Simulation summary

1. InGaSeTe (Cm), sheet, 1 layer: HSE06@PBE (remark: doubtful) ionization potential 5.79 eV
2. hexagonal-diamond germanium (P63/mmc), (0001) slab, 6.7 Å film with H-terminated surfaces: HSE ionization potential 4.92 eV
3. Pt3PdBiSb7 (R3): MACE-MPA-0 (machine-learned potential) enthalpy of formation -0.41 eV atom⁻¹
4. LiMgZnMn3O8 (R3m): MACE-MPA-0 (machine-learned potential) C44 46.37 GPa, highest Gamma-point phonon wavenumber of the calculated cell 590.5 cm⁻¹, Poisson's ratio νH in the Hill approximation 0.356, longitudinal acoustic velocity (polycrystalline average) 6.855 km/s, speed of sound (shear waves, polycrystal) 3.239 km/s, Debye temperature ΘD from the average sound velocity 493.9 K
5. TiWMoHfO8 (Pm): SevenNet-0 (machine-learned potential) (remark: doubtful: it relaxed to a cell whose proportions differ from the given one's by over 8%) highest Gamma-point phonon wavenumber of the calculated cell 725.2 cm⁻¹, mixing enthalpy with respect to P2/m HfW2TiO8 and P2/m HfMo2TiO8 -22.81 meV/atom
6. Al3Ga4InSb8 (Pm): r2SCAN+D3(BJ) (remark: doubtful: it includes the strain energy of another functional's geometry) enthalpy of formation -0.21 eV atom⁻¹
7. Ge2SiC (P-4m2), neutral V_Ge, 32-atom cell, chemical potentials of the pure elements: AM05 (remark: doubtful: it includes the strain energy of another functional's geometry) defect formation enthalpy ΔHf 1.56 eV
8. Li2GaAlO4 (C2/m): revPBE+D3(BJ) theoretical bandgap energy 4.84 eV
9. AgAlSSe (Cc), (010) surface, 12.2 Å film: HSE theoretical direct gap Eg,dir 2.853 eV
10. Ga3P2As (Imm2), (010) surface, 5.9 Å film: HSE06@PBE theoretical direct gap Eg,dir 1.660 eV
11. RuOsAs4 (P2/m), neutral V_As (next to 1 As, 1 Os and 2 Ru), 24-atom host supercell: GGA-PBE average outward displacement of the defect's nearest neighbors 0.170 Å, max. displacement of host atoms 0.283 Å
12. SnSiO4 (Cmmm), (010) surface, 12.7 Å film: PBE0@PBE theoretical direct gap Eg,dir 4.367 eV
13. SnCoNa2O4 (C2/m), neutral V_Sn, 32-atom cell, chemical potentials of the pure elements: r2SCAN+rVV10 (remark: doubtful: it includes the strain energy of another functional's geometry) defect formation enthalpy ΔHf 5.34 eV
14. PtZrSi2 (Pmc21), (010) slab, film thickness 13.8 Å: PET-OMat-S (machine-learned potential) specific surface energy 2.10 J/m²
15. B20 manganese monogermanide: GGA-PBE volume 13.5 Å3/atom
16. CoFe (Cmmm), (010) surface, 8.1 Å film: PET-OMat-S (machine-learned potential) specific surface energy 2.30 J/m²
17. ReTiSi (P-62m), (10-10) slab, film thickness 7.8 Å: r²SCAN (remark: doubtful: it includes the strain energy of another functional's geometry) specific surface energy 2.94 J/m²
18. Nb4Ta2O15 (Cm): r²SCAN hole effective mass mh* harmonically averaged over directions 2.005 m_0, mixing enthalpy with respect to Cm Ta2O5 and Cm Nb2O5 -4.082 meV/atom
19. AlRuMnTa (F-43m): DFT-LDA maximum local spin moment 0.677 Bohr magnetons
20. elemental ruthenium (Ru), (10-10)-oriented slab, approximately 12 Å thick, with Co on the outermost Ru sites: AM05 D(E) averaged from about 0.2 eV below to about 0.2 eV above EF 1.218 states/eV per atom, spin polarization near the Fermi level -9.76 %, maximum local spin moment 1.625 Bohr magnetons
21. Fe2P-type Pt2Ge, (10-10) slab, film thickness 17.8 Å: PW91 D(E) averaged from about 0.2 eV below to about 0.2 eV above EF 0.279 states/eV per atom
22. GaBNSb (Pmn21): r²SCAN theoretical bandgap energy 0.00 eV
23. AlCuCo (F-43m), (110) slab, film thickness 7.7 Å: GGA-PBEsol specific surface energy 0.74 J/m²
24. zirconium chloronitride (ZrNCl) (R-3m), free-standing 2D crystal, 1L nanosheet: r2SCAN+D3(BJ) hole effective mass mh* harmonically averaged over directions 2.212 m_0
25. tetradymite-type Sb2SeTe2, Ti_Sb, with 7.14% titanium: DFT-LDA (remark: doubtful: the moment doesn't fit the electron count, so bands are partly filled on this k-mesh) total magnetization of the cell 0.750 Bohr magnetons, maximum local spin moment 0.683 Bohr magnetons
26. SnZnCTe (R3m), (11-20) slab, film thickness 7.6 Å: revPBE theoretical direct gap Eg,dir 0.664 eV
27. TaAgK2S4 (Fddd), (010) slab, film thickness 16.9 Å: LAK (remark: doubtful: it includes the strain energy of another functional's geometry) specific surface energy 0.25 J/m²
28. Ba3SrS4 (Pm-3m): DFT-LDA (remark: doubtful: it includes the strain energy of another functional's geometry) mixing enthalpy with respect to Fm-3m SrS and Fm-3m BaS 24.73 meV/atom
29. ST12 elemental silicon: HSE theoretical bandgap energy 1.76 eV [observed: Si (diamond structure, Fd-3m): band gap = 1.1 eV (0 K)]
30. cadmium aluminum sulfide (CdAl2S4) (I-4), Ga_Al (site 1 of 2), 1 out of 10: PBEsol+D3 (remark: doubtful: it includes the strain energy of another functional's geometry) substitution energy 0.97 eV
31. Mg4Se3Te (Cm): DFT-LDA (remark: doubtful: it includes the strain energy of another functional's geometry) enthalpy of formation -1.15 eV atom⁻¹
32. Ag2AlGaTe4 (I-4): DFT-LDA CBM effective mass 0.05 m_0